Simulation summary

triiron tetraselenide in C2/m, No. 12 (no spin) was studied in r2SCAN+rVV10, where its DOS near EF (about ±0.4 eV) equals 0.773 states/eV per atom.
Ruddlesden-Popper Sr2ZrO4 in I4/mmm (-1.5% biaxial strain in the (001) plane) was studied in PET-OMat-S (machine-learned potential), where its volume per atom equals 15.5 Å³ per atom.
SrMgCl₄ in Cmc2₁, No. 36 was studied in PBEsol+D3(BJ), where its electron effective mass equals 0.37 m0.
Rh₅PtB₆ in R32, No. 155 was studied in MACE-MPA-0 (machine-learned potential) (remark: without LO-TO splitting), where its highest Γ-point phonon frequency equals 500 cm^-1.
B₅AlN₄P₂ in Cm, No. 8 was studied in DFT-PBE, where its DOS near EF (about ±0.4 eV) equals 0.118 states/eV per atom.
Within DFT-PBEsol, MnCoPt6 in Pmm2 is found to have a DOS near EF (about ±0.2 eV) of 1.305 states/eV per atom, a spin polarisation of the electronic states near the Fermi level of -9.58 % and a largest atomic spin magnetic moment of 3.557 μ_B.
Ba2SrTi3O9 in Cmm2 was studied in PET-OMat-S (machine-learned potential), where its volume per atom equals 13.1 Å³ per atom.
Within MACE-MPA-0 (machine-learned potential), NiAs-type molybdenum mononitride (+2% uniaxial strain along [1-100]) is found to have a strain energy of 6.089 meV per atom and an axial stress under uniaxial loading (tensile positive) of 9.609 GPa.
A sheet of InS was studied in PBE+D4, where its electron affinity χ equals 4.50 eV.
IrNiSi₄ in R-3m, No. 166 (at 2 GPa) was studied in r2SCAN+rVV10, where its DOS near EF (about ±0.2 eV) equals 0.182 states/eV per atom.
rubidium graphite in P6/mmm, No. 191 (-1% biaxial strain in the (0001) plane) was studied in DFT-PBE, where its DOS near EF (about ±0.2 eV) equals 0.234 states/eV per atom and its mean biaxial stress (tension positive) equals -6.487 GPa.
BaSrHf2O6 in Amm2 was studied in SevenNet-0 (machine-learned potential), where its volume per atom equals 14.5 Å³ per atom.
HfTi₃O₈ in Cm, No. 8 (-1.2% biaxial strain in the (001) plane) was studied in PET-MAD-S 1.6+D3(BJ) (machine-learned potential), where its strain energy equals 3.885 meV per atom and its mean biaxial stress (tension positive) equals -4.195 GPa.
Within optB88-vdW, HfZrSnSe₆ in P3m1, No. 156 is found to have a computed Eg of 0.23 eV.
HfSSe in C2/m, No. 12 was studied in r2SCAN+rVV10, where its lowest zone-centre optic mode frequency (negative when imaginary) equals 56.55 cm^-1.
Sr₂ZrSnO₆ in I4/m, No. 87 was studied in DFT-PBEsol, where its electron effective mass equals 0.52 m0.